CdMnZnTe₃ (Imm2) / DFT (PBEsol) / net magnetic moment μ: 0.8 μ_B/atom
Ag₄FCl₃ (P4/mmm) / PBE+D3(BJ) / me*: 0.29 m_e
InGa₂AlO₆ (Cm) / MACE-MPA-0 (machine-learned potential) / bulk modulus: 142 GPa
TiAg (P4/nmm) / optB88-vdW / N(E) within ~0.2 eV of EF: 0.572 states/eV per atom / mean carrier speed at the Fermi energy: 4.177 10⁵ m/s
NiGeSe₂ (P4mm), lattice fixed to that of PbGeSe₂ / rVV10 / N(E) within ~0.2 eV of EF: 0.981 states/eV per atom / mean carrier speed at the Fermi energy: 2.730 10⁵ m/s / spin polarization near EF: -47.84 % / maximum spin magnetic moment on a single atom: 0.768 Bohr magnetons
MoSTe (R3m) / DFT-LDA / lowest optical phonon frequency at Γ (imaginary shown as negative): 164.1 1/cm
LuBiTi2O6 (P4/mmm) / DFT (PBEsol) / N(E) within ~0.2 eV of EF: 0.588 states/eV per atom
ordered Al₀.₅Sc₀.₅N (P4/mmm) / rev-vdW-DF2 / computed Eg: 0.7 eV